{"formula": "monoclinic ZrO2", "sg": "P2_1/c, monoclinic", "case": "Nb on the Zr site complexed with Y on the Zr site (NbZr–YZr), charge -1, spin 1/2, about C1 symmetry, nucleus: O with 3 Zr at 2.16 to 2.27 Å and 1 Nb at 2.17 Å, 2.17 Å from the atom with the most spin", "xc": "DD-PBE0 on HSE06 geometries", "¹⁷O isotropic hyperfine coupling constant [MHz]": 1.47, "axial component of the ¹⁷O hyperfine tensor, (A∥ − A_iso)/2 [MHz]": -3.01, "¹⁷O NQCC [MHz]": -0.99, "Voronoi spin population of the atom [electrons]": 0.027}